GGA-PBEsol gives SrIrZn (P-6m2) a Debye temperature Θ$_{D}$ from the average sound velocity of 222.9 K.
PET-OMat-S (machine-learned potential) gives MgAg2SiS4 (P-42m) an average volume per atom of 22.1 A^3/atom.